| crystal | space group | case | theory | remark | result | measured |
|---|---|---|---|---|---|---|
| RhNiCu intermetallic | P4mm, tetragonal | - | DFT (PBEsol) | without LO-TO splitting | top zone-centre optical mode 280 cm^-1 | - |
| SrZrAg$_{2}$ intermetallic | P4/mmm, tetragonal | - | vdW-DF2 | - | density of states within about 0.2 eV of the Fermi energy 1.094 states/eV per atom; mean Fermi velocity ⟨v$_{F}$⟩ 2.534 10⁵ m/s | - |
| Na2SnF6 | P-31m | - | r²SCAN+D3(BJ)-ATM | - | volume per atom 13.3 Å^3/atom | - |
| SrZrAs2O8 | C2/m | - | BLYP | - | volume per atom 16.3 Å^3/atom | - |
| Mg$_{2}$Zn$_{3}$S$_{4}$Te | R3m, rhombohedral | - | DFT-LDA | - | calculated electronic band gap 0.17 eV | - |
| Al$_{6}$P$_{5}$As | C222, orthorhombic | - | DFT (PBEsol) | - | bulk modulus B$_{0}$ 84 GPa | - |
| Mo2GaC MAX phase | P63/mmc | -2% uniaxial strain along [1-100] | PBEsol+DMFT | - | largest persistent d-electron local moment in the paramagnet 0.098 μB; max. d-shell μ$_{inst}$ 1.747 μB; quasiparticle mass enhancement 1/Z 1.098 | - |
| Ga2ZnGeN4 | I-4 | - | DFT (PBEsol) | without LO-TO splitting | top zone-centre optical mode 699 cm^-1 | - |
| CdSnGeO$_{4}$ | Pmc2$_{1}$, orthorhombic | - | r²SCAN+rVV10 | - | conduction-band effective mass 1.27 mₑ | - |
| Al4SiGe3P4 | Cm | +2% biaxial strain in the (001) plane, other dimensions held | DFT (r2SCAN) | - | mean nearest-neighbour (NN) spacing 2.406 Å; min. Al–1NN distance 2.400 Å; longest Al–neighbour distance in the first coordination sphere 2.548 Å | - |
| ZnSc$_{2}$ZrN$_{4}$ (zinc scandium zirconium nitride) | I$\bar{4}$, tetragonal | - | hybrid DFT (HSE06) | without LO-TO splitting | top zone-centre optical mode 705 cm^-1 | - |
| D019 MoIr$_{3}$ | - | (11$\bar{2}$0) biaxial strain, ε = +1.2% | MS2 | - | density of states within about 0.2 eV of the Fermi energy 0.597 states/eV per atom | - |
| B$_{2}$Al$_{4}$AsSb$_{5}$ | P3m1, trigonal | - | hybrid DFT (HSE06) | - | calculated min. direct gap 0.383 eV | - |
| In5Ge | Cmmm | - | DFT (PBEsol) | without LO-TO splitting | top zone-centre optical mode 120 cm^-1 | - |
| Ga$_{2}$SbP | I$\bar{4}$2d, tetragonal | - | hybrid DFT (HSE06) | without LO-TO splitting | top zone-centre optical mode 360 cm^-1 | - |
| TaPt2 | Immm | +2.4% shear strain between [100] and [010] | DFT (r2SCAN) | - | mean nearest-neighbour (NN) spacing 2.767 Å; min. Pt–1NN distance 2.767 Å; longest Pt–neighbour distance in the first coordination sphere 2.873 Å | - |
| ErAuCu$_{4}$ intermetallic | F$\bar{4}$3m, cubic | (001) biaxial strain, ε = -1.2% | rMS-RPBEl | doubtful: the run may have ended in a false, metastable or unconverged electronic or spin state | density of states within about 0.2 eV of the Fermi energy 1.249 states/eV per atom; spin polarisation near the Fermi level -54.15 %; highest spin moment of any atom 2.614 μB | - |
| CsCaP | P4/nmm | at 8 GPa | DFT (r2SCAN) | - | lattice parameter along the a axis 4.741 Å; lattice constant c 7.545 Å; crystallographic density D$_{x}$ 3.994 g/cm³; mean nearest-neighbour (NN) spacing 2.937 Å; min. P–1NN distance 2.768 Å; longest P–neighbour distance in the first coordination sphere 2.768 Å | - |
| InAlN2 | P-4m2 | at 1.5 GPa | DFT (PBEsol) | - | lattice parameter along the a axis 3.283 Å; lattice constant c 4.684 Å; crystallographic density D$_{x}$ 5.584 g/cm³; mean nearest-neighbour (NN) spacing 1.969 Å; min. In–1NN distance 2.129 Å; longest In–neighbour distance in the first coordination sphere 2.129 Å | - |
| AuCrO$_{2}$ (gold chromium oxide) | R$\bar{3}$m, rhombohedral | using the AuNiO$_{2}$ cell parameters | SevenNet-0 (machine-learned potential) | - | lowest Γ-point phonon frequency excluding acoustic modes (imaginary reported as negative) 89.05 cm^-1 | - |
| Al$_{4}$NP$_{2}$Sb | P$\bar{4}$m2, tetragonal | (110) biaxial strain, ε = +1.6% | SOGGA | - | density of states within about 0.2 eV of the Fermi energy 0.054 states/eV per atom; strain energy per atom 4.132 meV atom⁻¹; ⟨σ$_{∥}$⟩ (tension positive) 2.164 GPa | - |
| TaAlAg$_{4}$ intermetallic | F$\bar{4}$3m, cubic | - | DFT (PBEsol) | - | density of states within about 0.2 eV of the Fermi energy 1.114 states/eV per atom; polycrystalline shear modulus in the Voigt-Reuss-Hill approximation 28.48 GPa; VRH-averaged elastic modulus E 79.74 GPa; elastic constant C$_{11}$ 154.3 GPa; elastic constant C$_{12}$ 122.3 GPa; elastic constant C$_{44}$ 41.91 GPa | - |
| anhydrite (calcium sulfate) | - | +0.8% axial strain in the [100] direction | hybrid DFT (HSE06) | - | calculated electronic band gap 8.07 eV | - |
| CaIn$_{2}$O$_{4}$ (calcium indate) | Cmcm, orthorhombic | (100) biaxial strain, ε = +0.5% | r²SCANh | - | calculated min. direct gap 3.247 eV; strain energy per atom 0.663 meV atom⁻¹; ⟨σ$_{∥}$⟩ (tension positive) 1.686 GPa | unstrained CaIn2O4 (Pnma): band gap 3.2 eV (powder, approximate, RuO2-loaded photocatalyst) |
| Ca$_{3}$Mg$_{3}$Ag$_{5}$Au intermetallic | Cm, monoclinic | - | DFT (PBEsol) | - | longitudinal sound velocity v$_{l}$ (polycrystalline) 3.122 km/s; shear sound speed (polycrystalline) 1.740 km/s; Θ$_{D}$ (elastic) 206.2 K | - |
| ZnCdGeSe$_{4}$ | I$\bar{4}$, tetragonal | - | EV93 | - | average ε$_{∞}$ 6.258; directionally averaged long-wavelength refractive index 2.502 | - |
| GaAl3As4 | P2/m | - | SCAN+rVV10 | - | formation energy from the elements -0.20 eV/atom | - |
| VRh intermetallic | Pm$\bar{3}$m, cubic | using the VCo cell parameters | PBEsol+DMFT | - | largest persistent d-electron local moment in the paramagnet 0.747 μB; max. d-shell μ$_{inst}$ 1.985 μB; quasiparticle mass enhancement 1/Z 1.568 | - |
| WHfSi$_{2}$ (tungsten hafnium silicide) | P2$_{1}$/m, monoclinic | - | DFT (PBEsol) | - | calculated electronic band gap 0.00 eV | - |
| Cu$_{2}$AgVTe$_{4}$ (copper silver vanadium telluride) | P$\bar{4}$2m, tetragonal | - | AM05 | - | calculated electronic band gap 0.45 eV | - |
| AgSbS | C2/m, monoclinic | P = 3 GPa | PET-MAD-S 1.6+D3(BJ) (machine-learned potential) | - | lowest Γ-point phonon frequency excluding acoustic modes (imaginary reported as negative) 41.14 cm^-1 | - |
| Al$_{3}$BP$_{2}$As$_{2}$ | Pmm2, orthorhombic | - | DFT (PBEsol) | without LO-TO splitting | top zone-centre optical mode 599 cm^-1 | - |